Task: estimate the DFT-HSE06 result for a vanadium-for-Si substitution in zinc blende CSi (most stable geometry for each charge state) (remark: a charge isn't stable at this strain; not checked against measurements).
Answer: ΔEf at -2% biaxial strain in the (001) plane, lowest-energy defect orientation, q = -1, EF = E_VBM 136 meV

Task: estimate the r2SCAN molecular dynamics result for one impact of a neutral 50 eV Ar atom on β-phase Si3N4(0001) with NH2 at 6.0 and NH at 6.0 per nm², following replacement of 6.0 NH2 per nm² with Cl (impinging normally, impact parameters 0.08 Å (H, 0.7 Å above the top) and 0.49 Å (N, 0.1 Å below the top), slab 0 K) (remark: one trajectory, not a mean).
Answer: largest kinetic energy acquired by a recoiling N atom of the target 12.28 eV, largest kinetic energy acquired by a recoiling H atom of the target 4.69 eV and largest kinetic energy acquired by a recoiling Cl atom of the target 1.42 eV

Task: estimate the r2SCAN on r2SCAN+rVV10 geometries result for a surface F atom (bonded to Al, and to Mg of the adsorbate; 0.2 Å above the adsorbate-free surface's top heavy atom; one of 2 alike) beside intact adsorbed MgCp2 on Al2O3 (amorphous, 7.2 surface F per nm²) (coverage = 0.90/nm2) (remark: one small patch, and a learned potential made the glass; the surface is metastable, as it has a lower form; partly dissociated, with a bond stretched by over 18%; a bond of the surface opens).
Answer: atoms-in-molecules (AIM) charge on F in the ground state -0.88 e and QTAIM charge of F in the presence of the core hole, including the hole's charge -0.05 e

Task: estimate the HSE06 on r2SCAN+rVV10 geometries result for nonpolar orthorhombic Pbcn Hf0.5Zr0.5O2 co-doped with 6.25% Al on the cation sublattice and 3.12% F on the anion sublattice (fully relaxed, single Hf15Zr15Al2O62F2 SQS) (remark: not checked against measurements).
Answer: calculated band gap (counting any defect levels) 6.2 eV

Q: What does r2SCAN+rVV10 give for a 6-atom Ag cluster on monolayer MoSe2 (lowest form found, unreacted with the surface) (remark: this method missed its lab check)?
A: The binding energy per atom relative to isolated adatoms (positive = bound) is 1.12 eV, the excess energy per atom relative to the bulk metal is 1.20 eV, the mean adsorption energy per atom relative to free atoms (positive = exothermic) is 1.97 eV, the binding energy relative to separate adsorbed clusters of 4 and 2 atoms (positive if bound) is 2.24 eV and the binding energy relative to separate adsorbed clusters of 3 and 3 atoms (positive if bound) is 2.49 eV.

Task: estimate the DFT-HSE06 result for the Mg-Sn pair (MgHf–SnHf) in monoclinic HfO2 (space group P2_1/c) (charge -1, spin 1/2, about C1 symmetry, nucleus: Mg with 6 O at 2.01 to 2.25 Å, part of the defect, 2.17 Å from the atom with the most spin) (remark: this charge is never the stable one; the isotropic part lacks core polarization).
Answer: ²⁵Mg principal hyperfine coupling constant of smallest magnitude 1.49 MHz, intermediate-magnitude principal value of the ²⁵Mg hyperfine tensor 2.24 MHz and principal value of A(²⁵Mg) with the greatest magnitude 2.26 MHz

Task: estimate the RPBE//rev-vdW-DF2 result for the reaction Ru(PF3)3* → Ru(PF3)2* + PF3* on Al/Ru-terminated RuAl(110) (remark: this method puts whole depositions too far uphill; a pose with a barely broken bond is lower).
Answer: surface reaction energy ΔE, each adsorbate in its own cell -0.74 eV

Q: What does r2SCAN-D4/SMD//B3LYP-D4 with no outer waters give for the aqueous conversion of [ScCl(H2O)5]²⁺ (octahedral, singlet) to [ScCl(H2O)7]²⁺ (square antiprismatic, singlet) (balanced by liquid water) (remark: not checked against measurements)?
A: The ΔG°(25 °C) is 15.1 kJ mol⁻¹.

Task: estimate the DFT-r2SCAN result for cleavage fracture on a (100) plane decorated with Ta_Ti substitutional defects in cubic NTi (space group Fm-3m) (areal density of Ta 2.79 per nm² (1 every 4 planar primitive cells), neutral cell, cut across a 2.12 Å interlayer gap, mixed Ti/N termination on each face).
Answer: decohesion energy without relaxation at a separation of 2.2 Å beyond the equilibrium interplanar spacing 3.276 J/m^2 and decohesion energy for complete rigid separation 3.607 J/m^2

Task: estimate the DFT-HSE06 result for B on Al's site next to Ga on Al's site in wurtzite AlN (space group P63mc) (charge +1, spin 1/2, about C1 symmetry, nucleus: N with 3 Al at 1.88 to 1.90 Å, with the most spin).
Answer: ¹⁴N A-tensor eigenvalue of smallest magnitude -12.3 MHz, ¹⁴N principal hyperfine coupling constant (middle by magnitude) -12.5 MHz, largest-magnitude principal component of the nitrogen-14 hyperfine interaction 98.4 MHz and core polarisation term of the ¹⁴N isotropic HFCC -36.5 MHz

Task: estimate the DFT-PBEsol result for (Sc, Nb) co-doped BaZrO3 perovskite (1 Sc and 1 Nb on Zr sites per 8 f.u.) (most favorable arrangement found, cell and ions relaxed, space group C2/m, referred to pseudo-cubic axes a ≤ b ≤ c) (remark: not checked against measurements).
Answer: lattice constant a 4.159 Å, b-axis length 4.159 Å, lattice parameter c 4.159 Å, volume per formula unit 71.95 Å3, avg. ∠M–X–M (X = anion linking MX₆ octahedra) 173.1 degrees and max. cell-angle deviation from 90° 0.1 degrees

Task: estimate the r2SCAN ΔSCF on r2SCAN+rVV10 geometries result for a C atom (bonded to H and 2 C) of intact adsorbed acetylacetone (enol) on clean Cu2O(111) (coverage = 0.81/nm2) (remark: its lab check passed, but had no case like this; another termination may be more stable; the surface is metastable, as it has a lower form; includes a rearrangement of the slab; less sure, as electrons probably drifted into a level that the hole pulls down).
Answer: C 1s BE (vs. E_vac of the adsorbate-free surface, one-point calibration to experiment) 290.16 eV

Q: What does RPBE give for Zn at the Cu(111)/C-terminated 3C-SiC(-1-1-1) coincidence interface (area per solute 0.72 nm², supercell with 13:9 surface cells, rotation angle 13.9°, in-plane strains in SiC of -1.4% and -1.4%) (remark: the same calculation in r2SCAN missed its lab check; an idealized interface, with no sites tried inside the SiC)?
A: The effect of solute on work of separation, per solute atom, Rice-Wang (positive = cohesion-enhancing, negative = embrittling), Cu-side fracture surface carrying the solute is -0.14 eV.

Task: estimate the r2SCAN ΔSCF on r2SCAN+rVV10 geometries result for a C atom (in C6H17N3Zr; bonded to 3 H and N; one of 5 alike) of the adsorbed product of the step O-Zr(NMe2)3* + O → O-Zr(NMe2)2(NMeCH2)* + OH (earlier: Zr(NMe2)4 binds at O-H and loses NMe2 as HNMe2) on α-cristobalite SiO2(101) with 4.9 single silanols per nm² (coverage 0.61 per nm²) (remark: not checked against measurements; the product may have lower forms).
Answer: C 1s core-level shift (CLS) vs. gas-phase Zr(NMe2)4 C bonded to 3 H and N, mean of 8 alike atoms -0.17 eV, initial-state part of the C 1s shift (relative to C bonded to 3 H and N in gaseous Zr(NMe2)4, a mean over 8 such atoms) 0.42 eV and ΔEFS(C 1s) relative to C bonded to 3 H and N in gaseous Zr(NMe2)4, averaged over 8 such atoms -0.59 eV

Q: What does PBE0-D3(BJ)//ωB97X-D3(BJ) give for an intermediate of the gas-phase ligand exchange Cu(dmap)2 + SiH2I2 → Cu(dmap)I + SiH2IOCH(CH2N(CH3)2)(CH3) (doublet, with both the old and the new bonds; dmap: 1-dimethylamino-2-propoxide) (remark: not checked against measurements)?
A: The enthalpy minus the summed enthalpies of the isolated reactants, all at 298 K is -75.1 kJ mol⁻¹.

Q: What does dielectric-dependent range-separated hybrid r2SCAN give for an adsorbed fluorine atom on freestanding single-layer WS2 (2H phase) under a biaxial tensile strain of 2%?
A: The stable charge state at midgap Fermi level is 0.00 e, the stable charge state, max. is 1 e and the most negative thermodynamically stable charge is -1 e.

Q: What does DFT-PBEsol give for the band of the antisymmetric C-H stretch of CH3 bonded to Sn (6 modes per cell) at the reacting site before the step O-SnMe3* + H2O → O-SnMe2(OH)* + CH4 (earlier: SnMe4 binds at O-H and loses Me as CH4) on amorphous InGaZnO4 surface model (OH coverage = 6.9 nm⁻²) (cell area 1.2 nm²) (remark: not checked against measurements; one small patch, and a learned potential made the glass; rough, from few k-points)?
A: The absolute IR intensity A per cell (E ∥ surface, both directions summed) is 37 km/mol.

Task: estimate the LC-ωPBE-D3(BJ)/SMD//B3LYP-D4 result for Ge–Si bond cleavage in GeH(SiH3)(OH)-SiH3 (a cluster model of SiGe) by NH2O⁻ in aqueous solution (3 additional explicit water molecules, 1 M etchant, associative pathway, not the lowest path found) (remark: this method missed its lab check; rough, as a constrained structure stands in for a saddle; ωB97M-V's barriers for Ge and SiGe are far above those from measured etch rates).
Answer: Gibbs energy of activation at 25 °C taken as the largest increase from the reactants or any preceding minimum 99.6 kJ mol⁻¹

Task: estimate the LAK on r2SCAN geometries result for a Zn atom (bonded to 4 O; 3.92 Å from the defect) at interstitial H (charge -1; as a hydroxyl; nearest metals Ga at 2.4 Å, Ga at 2.4 Å, Ga at 2.7 Å, Zn at 2.8 Å and Ga at 3.1 Å) in amorphous Ga-Zn oxide (Ga:Zn = 2:1) (remark: such values missed their lab check; a learned potential made the glass; metals trap two of the electrons; includes a lasting rearrangement of the glass).
Answer: ⁶⁷Zn quadrupole coupling C_Q (eQV_zz/h) -11.5 MHz

Q: What does DFT-HSE06 give for a Cr-for-La substitution (CrLa) in A-type La2O3 (charge -2, spin 5/2, about C1 symmetry, nucleus: O with 5 La at 2.42 to 2.80 Å, 3.0 Å from the atom with the most spin) (remark: this charge is never the stable one; the ground state is unsure)?
A: The smallest-magnitude principal value of the ¹⁷O hyperfine tensor is -4.21 MHz, the intermediate-magnitude principal value of the ¹⁷O hyperfine tensor is -4.27 MHz, the largest-magnitude principal value of the ¹⁷O hyperfine tensor is -8.23 MHz and the core-polarisation term of the isotropic ¹⁷O HFCC is 0.91 MHz.

Task: estimate the LAK on r2SCAN geometries result for an O atom (bonded to 2 In and 1 Ga; 3.93 Å from the defect) at interstitial H (charge -1; as H on metal; nearest metals In at 1.8 Å, In at 2.0 Å, Zn at 2.5 Å, Zn at 2.7 Å and In at 2.9 Å) in amorphous indium gallium zinc oxide with an atomic ratio of In:Ga:Zn = 5:1:3 (remark: such values missed their lab check; a learned potential made the glass; usually not the lowest form at this charge).
Answer: ¹⁷O quadrupole coupling C_Q (eQV_zz/h) 3.58 MHz

Task: estimate the HSE06-D3(BJ)//r2SCAN+rVV10 result for the etch step (*Si)2(*SiH)Si• + FNO(g) → (*Si)2(*SiH)SiF + NO(g) (the dangling bond taking F from FNO) on Si(100)-(2×1), with one H on each dimer atom (1.18 nm² cell) (remark: its k-points omit Γ, so the gap may be too wide).
Answer: calculated electronic gap of the starting thin slab model, counting surface states 1.48 eV, vacuum-aligned HOMO level of the starting slab -5.30 eV and E_LUMO − E_vac of the slab before reaction -3.83 eV

Q: What does r2SCAN+rVV10 give for SnS-structured monolayer SiTe (energy minimum from a 3 × 1 cell search, on the polar lattice, sym. P1) (remark: not checked against measurements; the gap closes away from the polar form, so it's sensitive to the k-mesh; the gap closes, so it's sensitive to the k-mesh; only roughly relaxed, and may have returned to the polar or another known form)?
A: The total-energy difference E − E(polar) is -58.00 meV per 4-atom cell.

Task: estimate the ωB97X-D3(BJ) result for the transition state of the gas-phase silylation Ir(hfac)(CO)2 + Si2H6 → Ir(SiH3)(CO)2 + SiH3OC(CF3)(CHC(CF3)(O)) (singlet path, step 1 of 2; hfac: hexafluoroacetylacetonate).
Answer: imaginary frequency magnitude 233 cm-1, internuclear distance R(Ir–Si) of the additional bond between the two reactant fragments 2.87 Å, Ir-Si Mayer bond order (extra bond between the reactants) 0.17 and Hirshfeld charge of the first reactant fragment 0.08 e

Task: estimate the PBE0-D3(BJ)/SMD//B3LYP-D4 result for H3PO4 attack on a Sn(OH)F2-OSn(OH)3 cluster representing SnO2 with Sn–O bond rupture in aqueous medium (with 3 extra explicit water molecules and 1 M etchant, route where the new group first attaches to the metal) (remark: this method missed its lab check; includes the metal's uptake of water; the metal may hold too few waters; forms with a further bridge, which can be much lower, were left out).
Answer: Gibbs free energy of association of the separated reactants into the reactant complex at 25 °C -111.2 kJ mol⁻¹, activation free energy from the separated reactants to the first transition state (Sn–O bond formation) at 25 °C -93.5 kJ mol⁻¹, Gibbs energy with respect to the infinitely separated reactants of the intermediate with the bond intact and a new group other than water coordinated to the metal at 25 °C -137.5 kJ mol⁻¹ and ΔGPC relative to isolated reactants (T = 25 °C) -123.7 kJ mol⁻¹

Task: estimate the PBEsol on HSE06 geometries result for C on O's site next to C on O's site in monoclinic ZrO2 (space group P21/c) (charge +1, spin 1/2, on the O site with 3 Zr at a mean 2.09 Å and the O site with 3 Zr at a mean 2.09 Å, about C1 symmetry, nucleus: Zr with 5 O at 2.09 to 2.20 Å and 2 C at 2.24 to 2.33 Å, 2.33 Å from the atom with the most spin) (remark: hardly checked against measurements for such a metal; the orbital term is left out, and may be large; the isotropic part lacks core polarization).
Answer: axial hyperfine parameter b of ⁹¹Zr (defined by A∥ = a + 2b) -14.8 MHz

Q: What does ωB97X-D3(BJ) give for the gas-phase protolysis InCl3 + (CH3)3CNH2 → In((CH3)3CNH)Cl2 + HCl?
A: The In–N internuclear separation for the new bond in the first-listed product is 1.99 Å, the MBO(In–N) for the new bond in the first product is 1.10, the net atomic charge of In in the first product by Hirshfeld partitioning is 0.64 e, the length of the new hydrogen–chlorine bond in the second reaction product is 1.28 Å and the MBO of the newly formed H–Cl bond in product 2 is 0.99.

Task: estimate the PBEsol on rescaled r2SCAN geometries result for a free-standing 1.24 nm diameter [0001] nanowire of Os (space group P63/mmc) (37 atoms per repeat, 300 K, current along the wire) (remark: not checked against measurements; functionals differ widely on its moments).
Answer: electrical conductivity normalized to the bulk value for the same constant relaxation time 0.178

Q: What does PBEsol ΔSCF on r2SCAN+rVV10 geometries give for a Cl atom (bonded to Si of the surface) of reacted ClF3 (split into Cl (on Si) and 3 × F (on Si)) on Si0.5Ge0.5(100) with every Si–Ge dimer saturated by OH (on Si) and H (on Ge), adjacent dimers in a row oppositely oriented (coverage = 0.82/nm2) (remark: not checked against measurements; one random arrangement of the alloy; other products may be lower)?
A: The ΔBE(Cl 2p3/2) vs. gas-phase ClF3 (reference Cl bonded to 3 F) is -8.23 eV.

Task: estimate the RPBE result for an individual ruthenium atom adsorbed on the (111) surface of nickel under an equibiaxial compressive strain of 1.5%.
Answer: closest Ni separation at the diffusion saddle point (lowest-barrier hop) 2.31 Å, hTS of the easiest hop (zero at the clean surface's outermost atom) 1.82 Å, Bader partial charge at the lowest-barrier hop's transition state 0.06 e and absolute Hirshfeld spin moment of the adatom at the saddle point of the easiest hop 2.44 μB

Q: What does HSE06-D3//r2SCAN+rVV10 give for atomic N adsorbed on bare diamond(100), with symmetric dimers (2×1) (coverage 0.99 per nm²) (remark: the same calculation in r2SCAN+rVV10 missed its lab check)?
A: The E_ads (negative for stable adsorption) is -4.02 eV and the energy of adsorption from half an isolated N2 molecule is 0.89 eV.

Task: estimate the PBEsol ΔSCF on HSE06 geometries result for an N atom (bonded to 1 Si at 1.89 Å, 1 Al at 1.96 Å and 2 Ga at 1.97 Å; bonded to the added Si; 1.3 Å into the Al0.25Ga0.75N from the interface at the metal face (0001) of Al0.25Ga0.75N) at a Ga dangling bond (backed by three N) with Si in place of the Ga (charge 0; 0.5 Å into the Al0.25Ga0.75N from the interface at the metal face (0001) of Al0.25Ga0.75N) in a stack of SiO2 on the polar planes of Al0.25Ga0.75N (remark: atoms' shifts narrowly missed their lab check; one small model of the interface).
Answer: N 1s core-level shift (CLS) from the mean binding energy inside the Al0.25Ga0.75N in the absence of the defect -0.02 eV, N 1s binding energy shift due to initial-state effects, relative to the line averaged over the Al0.25Ga0.75N interior before the defect is introduced -0.03 eV and final-state contribution to the N 1s binding-energy shift relative to the mean line inside defect-free Al0.25Ga0.75N 0.01 eV